Computed values

CCSD(T)//ωB97X-D3(BJ) gives gaseous As4 (name: tetraarsenic) a vertical IE of 8.94 eV and an adiabatic ionization energy of 8.44 eV. CCSD(T)//ωB97X-D3(BJ) gives gaseous InF(OH) (name: fluoro(hydroxo)indium) (remark: not checked against measurements) a vertical IE of 9.24 eV, an adiabatic ionization energy of 8.33 eV, a vertical electron affinity (VEA) of 2.38 eV, an EA_ad of 2.85 eV and a vertical detachment energy (VDE) of the anion of 3.23 eV. CCSD(T)//ωB97X-D3(BJ) gives gaseous ZrCl(NH2)3 (name: triamidochlorozirconium) (remark: not checked against measurements) a vertical IE of 9.67 eV and an adiabatic ionization energy of 8.70 eV. PBE0-D3(BJ)//ωB97X-D3(BJ) gives gaseous CFBr2 (name: dibromofluoromethyl radical) (remark: not checked against measurements) a vertical IE of 8.88 eV, a vertical electron affinity (VEA) of 0.81 eV, an EA_ad of 2.17 eV and a vertical detachment energy (VDE) of the anion of 3.35 eV. CCSD(T)//ωB97X-D3(BJ) predicts that gaseous MoF2 (name: molybdenum difluoride) (remark: not checked against measurements) has a vertical IE of 8.99 eV, an adiabatic ionization energy of 8.84 eV and a vertical electron affinity (VEA) of 1.06 eV. PBE0-D3(BJ)//ωB97X-D3(BJ) gives gaseous SeH(OMe) (name: hydrido(methoxo)selenium) (remark: not checked against measurements) a vertical IE of 9.16 eV, an adiabatic ionization energy of 8.60 eV, an EA_ad of 0.67 eV and a vertical detachment energy (VDE) of the anion of 2.18 eV. ωB97M-V//ωB97X-D3(BJ) predicts that gaseous BMe2(NH3) (name: amminedimethylboron) (remark: not checked against measurements) has a vertical IE of 5.34 eV and an adiabatic ionization energy of 4.44 eV. ωB97M-V//ωB97X-D3(BJ) predicts that gaseous MoH(CO)3 (name: tricarbonylhydridomolybdenum) (remark: not checked against measurements) has a vertical IE of 8.07 eV, an adiabatic ionization energy of 7.09 eV, a vertical electron affinity (VEA) of 2.13 eV and a vertical detachment energy (VDE) of the anion of 3.29 eV. PBE0-D3(BJ)//ωB97X-D3(BJ) predicts that gaseous ZnEt2(NH3) (name: amminediethylzinc) (remark: not checked against measurements) has a vertical IE of 7.70 eV and an adiabatic ionization energy of 7.01 eV. CCSD(T)//ωB97X-D3(BJ) gives gaseous IF5 (name: iodine pentafluoride) (remark: not checked against measurements) a vertical IE of 13.18 eV, an adiabatic ionization energy of 12.63 eV, a vertical electron affinity (VEA) of 0.29 eV, an EA_ad of 2.15 eV and a vertical detachment energy (VDE) of the anion of 4.20 eV. r2SCAN-D4//ωB97X-D3(BJ) gives gaseous PbBr (name: lead monobromide) (remark: not checked against measurements) a vertical IE of 7.41 eV, an adiabatic ionization energy of 7.36 eV, a vertical electron affinity (VEA) of 1.20 eV, an EA_ad of 1.37 eV and a vertical detachment energy (VDE) of the anion of 1.41 eV. PBE0-D3(BJ)//ωB97X-D3(BJ) gives gaseous InH2(hmds) (name: (bis(trimethylsilyl)amido)dihydridoindium) (remark: not checked against measurements) a vertical IE of 8.00 eV, an adiabatic ionization energy of 7.51 eV, an EA_ad of 0.87 eV and a vertical detachment energy (VDE) of the anion of 1.83 eV. CCSD(T)//ωB97X-D3(BJ) gives gaseous CrOBr3 (name: tribromooxochromium) (remark: not checked against measurements; a large triples correction) a vertical IE of 9.27 eV, a vertical electron affinity (VEA) of 3.75 eV and an EA_ad of 4.22 eV. r2SCAN-D4//ωB97X-D3(BJ) predicts that gaseous B(vinyl)Cl2 (name: dichloro(vinyl)borane) (remark: not checked against measurements) has a vertical IE of 10.51 eV, an adiabatic ionization energy of 9.87 eV, a vertical electron affinity (VEA) of 0.55 eV, an EA_ad of 0.89 eV and a vertical detachment energy (VDE) of the anion of 1.05 eV. PBE0-D3(BJ)//ωB97X-D3(BJ) predicts that gaseous InMe (name: methylindium) (remark: not checked against measurements) has a vertical IE of 7.45 eV and an adiabatic ionization energy of 7.29 eV. ωB97M-V//ωB97X-D3(BJ) predicts that gaseous V(OiPr)3 (name: triisopropoxovanadium) (remark: not checked against measurements) has a vertical IE of 7.31 eV, an adiabatic ionization energy of 6.46 eV, a vertical electron affinity (VEA) of 0.06 eV, an EA_ad of 0.91 eV and a vertical detachment energy (VDE) of the anion of 1.63 eV. r2SCAN-D4//ωB97X-D3(BJ) predicts that gaseous FeBr(CO)4 (name: bromotetracarbonyliron) (remark: not checked against measurements) has a vertical IE of 8.39 eV. ωB97M-V//ωB97X-D3(BJ) predicts that gaseous InO (name: indium monoxide) (remark: not checked against measurements) has a vertical IE of 9.09 eV, an adiabatic IE to a weakly bound cationic complex of fragments of 8.91 eV, an EA_ad of 2.10 eV and a vertical detachment energy (VDE) of the anion of 2.20 eV. ωB97M-V//ωB97X-D3(BJ) predicts that gaseous LuBr3 (name: lutetium tribromide) (remark: not checked against measurements) has a vertical IE of 10.70 eV, an adiabatic ionization energy of 10.03 eV, a vertical electron affinity (VEA) of 1.44 eV, an EA_ad of 1.56 eV and a vertical detachment energy (VDE) of the anion of 1.73 eV. r2SCAN-D4//ωB97X-D3(BJ) predicts that gaseous dioxane (name: 1,4-dioxane) (remark: this method's mean absolute error is over its lab check's limit) has a vertical IE of 8.78 eV. CCSD(T)//ωB97X-D3(BJ) gives gaseous GaH(PH3) (name: hydrido(phosphine)gallium) (remark: not checked against measurements) a vertical IE of 7.83 eV, an adiabatic ionization energy of 7.37 eV, a vertical electron affinity (VEA) of 0.07 eV, an EA_ad of 0.16 eV and a vertical detachment energy (VDE) of the anion of 0.27 eV. r2SCAN-D4//ωB97X-D3(BJ) predicts that gaseous CH2FCH2 (name: 2-fluoroethyl radical) (remark: not checked against measurements) has a vertical IE of 9.33 eV, an adiabatic ionization energy (rearranged cation) of 7.77 eV, a vertical electron affinity (VEA) of -0.12 eV, an adiabatic electron affinity for forming the anion as weakly bound fragments of 1.55 eV and a vertical electron detachment energy of the weakly bound anionic fragment complex of 3.60 eV. PBE0-D3(BJ)//ωB97X-D3(BJ) gives gaseous BMe2(OSiMe3) (name: dimethyl(trimethylsiloxy)borane) (remark: not checked against measurements) a vertical IE of 9.37 eV and an adiabatic ionization energy of 8.81 eV. PBE0-D3(BJ)//ωB97X-D3(BJ) gives gaseous ZnH(OtBu) (name: (tert-butoxo)hydridozinc) (remark: not checked against measurements) a vertical IE of 9.15 eV and an adiabatic ionization energy of 8.74 eV. CCSD(T)//ωB97X-D3(BJ) gives gaseous GeI (name: iodogermylidyne radical) (remark: not checked against measurements) a vertical IE of 7.22 eV, an adiabatic ionization energy of 7.18 eV and an EA_ad of 1.52 eV. r2SCAN-D4//ωB97X-D3(BJ) predicts that gaseous Cu(acac)(N2) (name: (acetylacetonato)(dinitrogen)copper) (remark: not checked against measurements; an electronic state is unsure) has a vertical IE of 7.70 eV. B2GP-PLYP-D3(BJ)//ωB97X-D3(BJ) gives gaseous GeH3(iBu) (name: isobutylgermane) (remark: not checked against measurements) a vertical IE of 10.26 eV and an adiabatic ionization energy of 9.24 eV. PBE0-D3(BJ)//ωB97X-D3(BJ) predicts that gaseous La(OH)3 (name: trihydroxolanthanum) (remark: not checked against measurements) has a vertical IE of 9.66 eV, an adiabatic ionization energy of 8.95 eV, a vertical electron affinity (VEA) of 0.26 eV, an EA_ad of 0.33 eV and a vertical detachment energy (VDE) of the anion of 0.50 eV. r2SCAN-D4//ωB97X-D3(BJ) gives gaseous tBuCHO (name: 2,2-dimethylpropanal) (remark: this method's mean absolute error is over its lab check's limit) a vertical IE of 9.31 eV. B2GP-PLYP-D3(BJ)//ωB97X-D3(BJ) gives gaseous ZnMe(GeH3) (name: (germyl)(methyl)zinc) (remark: not checked against measurements) a vertical IE of 9.04 eV, an adiabatic ionization energy of 8.49 eV, an EA_ad of -0.03 eV and a vertical detachment energy (VDE) of the anion of 0.72 eV. PBE0-D3(BJ)//ωB97X-D3(BJ) predicts that gaseous Cu(acac)(SMe2) (name: (acetylacetonato)(dimethyl sulfide)copper) (remark: not checked against measurements; the double hybrid and the other functionals disagree) has a vertical IE of 7.01 eV and an adiabatic ionization energy of 6.50 eV. CCSD(T)//ωB97X-D3(BJ) predicts that gaseous HfClBr2 (name: dibromochlorohafnium) (remark: not checked against measurements) has a vertical IE of 7.84 eV, an adiabatic ionization energy of 7.66 eV, a vertical electron affinity (VEA) of 1.42 eV, an EA_ad of 1.48 eV and a vertical detachment energy (VDE) of the anion of 1.56 eV.